Simulation summary

With transition-state theory with Eckart tunneling on r²SCAN-D4//ωB97X-D3(BJ), we obtain for the gas-phase silylation Nb(CH3)3Cl2 + Si2H6 → Nb(SiH3)(CH3)2Cl2 + SiH3CH3 (remark: not checked against measurements) a log10 of the high-pressure-limit rate constant (cm³ molecule⁻¹ s⁻¹) at 100 °C of -35.2, a log10 of the high-pressure-limit rate constant (cm³ molecule⁻¹ s⁻¹) at 200 °C of -31.2, a log10 of the high-pressure-limit rate constant (cm³ molecule⁻¹ s⁻¹) at 300 °C of -28.6 and a log10 of the high-pressure-limit rate constant (cm³ molecule⁻¹ s⁻¹) at 400 °C of -26.7.
With HSE06, we obtain for a substitutional Pb impurity at the Al site (Pb_Al) in GaAl7N8 in Cm, no. 8 (an ordered alloy, on the 2a site with 4 N neighbours at a mean 1.90 Å) (remark: spin-orbit coupling matters here, and is left out; a charge may not be stable; the host's gap may be too narrow; this method missed its lab check) a (+/0) thermodynamic transition level above the valence band edge of 3.38 eV, a (+/0) thermodynamic transition level below the conduction band edge of 1.84 eV, a (0/-) thermodynamic transition level above the valence band edge of 3.56 eV and a (0/-) thermodynamic transition level below the conduction band edge of 1.67 eV.
Calculations on fluorine substituting for oxygen in amorphous gallium zinc oxide with Ga:Zn = 1:1 (at an O site originally bonded to Ga at 1.89 Å, Zn at 1.94 Å, Zn at 1.97 Å, Zn at 2.05 Å) with HSE06 (relaxed in HSE06) (remark: a learned potential made the glass; not checked against measurements; one site in one model; includes a lasting rearrangement of the glass) yield a Fermi level, counted upwards from the conduction band minimum, at which the ion takes two electrons and parts into a neutral O vacancy and a distant ion (charge +1) of -0.12 eV.
With r²SCAN-D4/SMD//B3LYP-D4 with no outer waters, we obtain for the aqueous conversion of [Mo(C2H4NO2)(OH)3(H2O)] (distorted octahedral, triplet, ligand bound by 1 amine N and 1 carboxyl O) to [MoO(C2H4NO2)(OH)(H2O)] (trigonal bipyramidal, singlet, ligand bound by 1 amine N and 1 carboxyl O) (balanced by liquid water; ligand, in any protonation state: glycinate) (remark: not checked against measurements) a standard Gibbs free energy change at 25 °C of 34.3 kJ mol⁻¹.
Calculations on the 24 Zn atoms in Ga-Zn-O in the amorphous phase (Ga:Zn at. ratio 2:1) (defect-free, quenched sample 3) with r²SCAN (remark: not checked against measurements; a learned potential made the glass) yield an rms deviation of per-atom initial-state Zn 1s shifts from their mean of 0.36 eV, a lowest initial-state Zn 1s core-level shift (CLS) with respect to the mean binding energy of -0.54 eV and a max. initial-state Zn 1s BE shift (vs. the mean of these Zn atoms) of 1.20 eV.
With optB86b-vdW on r²SCAN geometries, we obtain for vacancy-assisted Mn migration in RuSi in Pm-3m, no. 221 (on Ru's site, paired with a vacancy of Ru) (remark: not checked against measurements) a vacancy–solute binding energy, positive for attraction of -0.04 eV.
Calculations on an interstitial S atom (S_i) in AuAl2 in Fm-3m, no. 225 (S takes a site of Au and pushes that atom out, under 1 bar each of H2S and H2, if no compound forms) with PBEsol on rescaled r²SCAN geometries (remark: not checked against measurements; the lowest interstitial has a host atom off its site, which may take a high barrier to reach; in the undisturbed crystal it would dissolve less, bind to vacancies more strongly and perhaps move faster) yield a common logarithm of the equilibrium S-to-host atom ratio in solid solution at 100 °C of -26.1, a common logarithm of the equilibrium S-to-host atom ratio in solid solution at 400 °C of -15.3 and a common logarithm of the equilibrium S-to-host atom ratio in solid solution at 800 °C of -10.1.
Calculations on a Zn atom (bonded to 4 O; 3.36 Å from the defect) at an O vacancy (charge +2; the missing O was bonded to 2 In and 1 Zn; nearest metals In at 2.1 Å, Zn at 2.4 Å, In at 3.0 Å, Zn at 3.0 Å and In at 3.2 Å) in In-Zn-O in the amorphous phase (In:Zn at. ratio 2:1) with LAK on r²SCAN geometries (remark: such values missed their lab check; a learned potential made the glass; includes a lasting rearrangement of the glass) yield a ⁶⁷Zn quadrupole coupling C_Q (eQV_zz/h) of -30.9 MHz.
With r²SCAN, we obtain for a Si dangling bond (Si_2O≡Si•) near the interface of the HfO2/SiO2 stack with Si(001) (model 2) (0.5 Å into the Si from interface 1, the upper (001) face of Si against SiO2, total charge 0, reaction: Si• + HF → Si-F + H) (remark: one path at one site in one model; not checked against measurements) a reaction energy for infinitely separated reactants and products of -0.34 eV.
Calculations on gaseous SbCl3(PMe3) (name: trichloro(trimethylphosphine)antimony) with binary-encounter-Bethe (BEB) theory on Hartree-Fock orbitals with an ωB97M-V threshold (remark: not checked against measurements) yield a Maxwell-averaged electron ionisation rate coefficient ⟨σv⟩ at Te = 2 eV of 6.5e-16 m³/s, a Maxwell-averaged electron ionisation rate coefficient ⟨σv⟩ at Te = 3 eV of 5.2e-15 m³/s, a Maxwell-averaged electron ionisation rate coefficient ⟨σv⟩ at Te = 5 eV of 3.4e-14 m³/s and a Maxwell-averaged electron ionisation rate coefficient ⟨σv⟩ at Te = 10 eV of 1.8e-13 m³/s.
Calculations on w-Al0.75Sc0.25N:(Hf,C) with Hf substituting 4.17% of cations and C substituting 4.17% of anions (stress-free, one quasi-random Al34Sc12Hf2C2N46 cell, uniform polarization reversal through the layered hexagonal structure) with r²SCAN+rVV10 (remark: this method missed its lab check; real films switch at far lower fields) yield an intrinsic coercive field for forward switching, from the steepest slope of the energy path of 14.4 MV/cm and an intrinsic Ec from the steepest slope of the path (backward) of 15.1 MV/cm.
With r²SCAN ΔSCF on r²SCAN+rVV10 geometries, we obtain for a Cl atom (bonded to 3 Au of the surface) of the adsorbed product of the step MoCl5 → MoCl4* + Cl* on bare Au(111) (coverage 0.86 per nm²) (remark: its lab check passed, but had no case like this; the real surface's full reconstruction is left out; the product may have lower forms) a Cl 2p3/2 core-level binding energy (CLBE, Fermi-level reference, aligned to one measured peak) of 197.36 eV.
Calculations on a Ga atom (with a share of the trapped electrons; neighbours O at 1.88, 1.96, 2.02 and 2.06 Å; nearest metal Ga at 2.63 Å; 1.71 Å from the defect) at an O vacancy (charge 0; the missing O was bonded to 3 Ga; nearest metals Ga at 1.5 Å, Ga at 1.7 Å, Ga at 1.9 Å, Ga at 3.6 Å and Ga at 3.6 Å) in In-Ga-O in the amorphous phase (In:Ga at. ratio 1:5) with LAK on r²SCAN geometries (remark: such values missed their lab check; a learned potential made the glass) yield a ⁷¹Ga QCC (C_Q) of -16.1 MHz and an asymmetry ηQ of the quadrupole coupling tensor of 0.51.
Calculations on interstitial O in the subsurface of Co/Si-terminated CoSi(100) (the most weakly bound atom of an adsorbed layer of 10.3 O atoms/nm² (8 per cell), with the others left on the surface, most stable site up to 2.15 Å deep) with BEEF-vdW on rescaled rev-vdW-DF2 geometries (remark: the same calculation in rev-vdW-DF2 missed its lab check on pure metals; reference state: metastable, as a structure with a displaced host atom lies lower) yield a ΔE vs. O(ads) of 1.26 eV.
With RPBE, we obtain for Si substituting for Cu at the coincidence interface of Al-terminated θ-CuAl2(001) with Ti(0001) (one solute atom per 1.08 nm², matched at 3:15 surface cells, rotated by 15°, Ti strained by 0.1% and -3.6%) (remark: the same calculation in r2SCAN missed its lab check; an idealized interface, with no sites tried inside the Ti; the partner has distorted; the interface was relaxed in a higher electronic state; the conductor would break within itself first; the fracture surfaces are metastable) a Rice-Wang change in cleavage work per impurity atom (negative when embrittling), impurity left on the CuAl2 side of the cleaved interface of 1.08 eV.
Calculations on Al(Me-amd) dissociation on Co(0001) (Al(Me-amd)* → Al* + Me-amd*) (Me-amd: N,N'-dimethylacetamidinate) with r²SCAN+rVV10//rev-vdW-DF2 (remark: this method puts whole depositions too far uphill) yield a reaction energy for separately adsorbed reactants and products of 1.00 eV.